DFT results

Task: estimate the HSE06+D3 result for BeCN2 in R3m.
Answer: volume per atom 9 Å^3/atom